Within evGW0, AgGa5Te8 [P-42m] is found to have a calculated electronic band gap of 1.22 eV. Measurements on CuAlS2 (I-42d) find a density of 3.47 g/cm³ (chalcopyrite). chalcopyrite copper aluminum disulfide [#122] was studied in r²SCAN, where its volumetric mass density equals 3.50 g/cm³, its signed distance to the hull of all other phases (positive above) equals -62 meV atom⁻¹ and its cohesive energy per atom equals 4.32 eV per atom.